Calculated properties

We ran PBEsol on tetragonal TiTlAlAs2 (space group P-4m2) and found that its a is 3.935 angstrom, its lattice parameter c is 7.952 angstrom, its D_calc is 5.786 g/cm^3 and its mean nearest-neighbour (NN) spacing is 2.654 angstrom.